First-principles data

* Au3TaTe4 (space group No. 215): r2SCAN+rVV10 mass density 8.88 g/cm3, cohesive energy of the solid 3.92 eV atom⁻¹
* Mg5Ta4O15 (space group No. 143): r2SCAN mass density 6.89 g/cm3, formation energy with respect to competing phases 64 meV/atom, cohesive energy of the solid 6.51 eV atom⁻¹
* ZnGa19Nb4PO40 (space group P1): r2SCAN mass density 5.53 g/cm3, formation energy with respect to competing phases 64 meV/atom, cohesive energy of the solid 5.23 eV atom⁻¹
* Hf2Ni2InSb (space group No. 122): r2SCAN mass density 10.53 g/cm3, formation energy with respect to competing phases -78 meV/atom, cohesive energy of the solid 5.14 eV atom⁻¹
* CaZrN2 (space group No. 15): r2SCAN mass density 5.01 g/cm3, formation energy with respect to competing phases 40 meV/atom, cohesive energy of the solid 6.07 eV atom⁻¹
* Pd4VMo7N6 (space group No. 187): r2SCAN mass density 9.79 g/cm3, formation energy with respect to competing phases 49 meV/atom, cohesive energy of the solid 5.38 eV atom⁻¹, DOS at EF 0.62 per eV per atom
* Mg2Tc3Ge (space group No. 194): PBEsol mass density 7.16 g/cm3, DOS at EF 0.70 per eV per atom
* AgNiVO4 (space group P4122): r2SCAN mass density 5.90 g/cm3, formation energy with respect to competing phases 62 meV/atom, cohesive energy of the solid 5.00 eV atom⁻¹
* MgSnSe3 (space group R-3): r2SCAN+rVV10 mass density 5.19 g/cm3, cohesive energy of the solid 3.45 eV atom⁻¹
* Zn30SiTe29 (space group No. 1): r2SCAN mass density 5.56 g/cm3, cohesive energy of the solid 2.42 eV atom⁻¹, DOS at EF 0.103 per eV per atom
* ZrTaOs2 (space group No. 225): r2SCAN mass density 16.29 g/cm3, formation energy with respect to competing phases 78 meV/atom, cohesive energy of the solid 7.90 eV atom⁻¹, DOS at EF 0.77 per eV per atom
* Be2PN3 (space group Imm2): r2SCAN+rVV10 mass density 3.26 g/cm3, cohesive energy of the solid 5.50 eV atom⁻¹